{"compound": "Ca3V2O7", "space_group": "Cm", "method": "HSE06", "high-frequency dielectric constant": 4.90, "index of refraction": 2.21, "Δn": 0.020, "sub-gap reflectivity R": 0.143, "electronic polarisability [Å³ per formula unit]": 18.7}
{"compound": "SrSe2F10", "space_group": "C2/c", "method": "HSE06", "high-frequency dielectric constant": 2.45, "index of refraction": 1.57, "Δn": 0.103, "sub-gap reflectivity R": 0.049, "electronic polarisability [Å³ per formula unit]": 13.2}
{"compound": "Na2AuAs", "space_group": "Cmcm", "method": "r2SCAN", "high-frequency dielectric constant": 12.3, "lattice contribution to the static dielectric constant": 8.61, "index of refraction": 3.51, "Δn": 1.874, "sub-gap reflectivity R": 0.310, "electronic polarisability [Å³ per formula unit]": 16.9}
{"compound": "Na3Sr(CO3)(PO4)", "space_group": "P21", "method": "r2SCAN", "high-frequency dielectric constant": 2.42, "lattice contribution to the static dielectric constant": 6.63, "index of refraction": 1.55, "Δn": 0.037, "sub-gap reflectivity R": 0.047, "electronic polarisability [Å³ per formula unit]": 12.6, "experiment": "refractive index 1.52 (crawfordite, at 589 nm, least principal value, natural sample, about 0.81 Sr per formula)"}
{"compound": "Ba2CaCr2O6", "space_group": "I4/mmm", "method": "r²SCAN+U and HSE06", "high-frequency dielectric constant": 4.36, "lattice contribution to the static dielectric constant": 12.6, "index of refraction": 2.09, "Δn": 0.185, "sub-gap reflectivity R": 0.124, "electronic polarisability [Å³ per formula unit]": 19.6}
{"compound": "tetragonal perovskite strontium zirconate", "method": "HSE06", "high-frequency dielectric constant": 4.02, "index of refraction": 2.01, "Δn": 0.026, "sub-gap reflectivity R": 0.112, "electronic polarisability [Å³ per formula unit]": 8.34}
{"compound": "Na2Te4O9 (sodium tetratellurite)", "space_group": "P-1", "method": "HSE06", "high-frequency dielectric constant": 3.69, "index of refraction": 1.92, "Δn": 0.286, "sub-gap reflectivity R": 0.100, "electronic polarisability [Å³ per formula unit]": 26.5}
{"compound": "Tb3ReO7", "space_group": "Amm2", "method": "HSE06", "high-frequency dielectric constant": 4.49, "index of refraction": 2.12, "Δn": 0.036, "sub-gap reflectivity R": 0.129, "electronic polarisability [Å³ per formula unit]": 18.5}
{"compound": "Cs6Cr2O7", "space_group": "P2_1/c", "method": "r²SCAN+U and HSE06", "high-frequency dielectric constant": 3.15, "lattice contribution to the static dielectric constant": 8.08, "index of refraction": 1.78, "Δn": 0.010, "sub-gap reflectivity R": 0.078, "electronic polarisability [Å³ per formula unit]": 35.0}
{"compound": "BaZnB2O5", "space_group": "C2", "method": "HSE06", "high-frequency dielectric constant": 2.77, "index of refraction": 1.66, "Δn": 0.115, "sub-gap reflectivity R": 0.062, "electronic polarisability [Å³ per formula unit]": 10.5}
{"compound": "Ba(AsF6)F", "space_group": "P-1", "method": "r2SCAN", "high-frequency dielectric constant": 2.20, "lattice contribution to the static dielectric constant": 5.09, "index of refraction": 1.48, "Δn": 0.031, "sub-gap reflectivity R": 0.038, "electronic polarisability [Å³ per formula unit]": 8.60}
{"compound": "CsNa3Li12Ge4O16", "space_group": "I4/m", "method": "HSE06", "high-frequency dielectric constant": 2.72, "index of refraction": 1.65, "Δn": 0.001, "sub-gap reflectivity R": 0.060, "electronic polarisability [Å³ per formula unit]": 34.9}
{"compound": "Ni2TiO4 (nickel orthotitanate)", "space_group": "Fd-3m", "method": "HSE06", "high-frequency dielectric constant": 4.61, "index of refraction": 2.15, "Δn": 0.000, "sub-gap reflectivity R": 0.133, "electronic polarisability [Å³ per formula unit]": 9.49}
{"compound": "Sr3MgCoO6", "space_group": "C2/c", "method": "r²SCAN+U and HSE06", "high-frequency dielectric constant": 4.24, "lattice contribution to the static dielectric constant": 7.86, "index of refraction": 2.06, "Δn": 0.045, "sub-gap reflectivity R": 0.120, "electronic polarisability [Å³ per formula unit]": 17.5}
{"compound": "MgVO3", "space_group": "Cmcm", "method": "PBEsol+U", "high-frequency dielectric constant": 3.34, "lattice contribution to the static dielectric constant": 3.01, "index of refraction": 1.83, "Δn": 0.197, "sub-gap reflectivity R": 0.086, "electronic polarisability [Å³ per formula unit]": 7.29}
{"compound": "CaWF6", "space_group": "R-3", "method": "r²SCAN+U and HSE06", "high-frequency dielectric constant": 2.06, "lattice contribution to the static dielectric constant": 3.01, "index of refraction": 1.43, "Δn": 0.014, "sub-gap reflectivity R": 0.032, "electronic polarisability [Å³ per formula unit]": 8.23}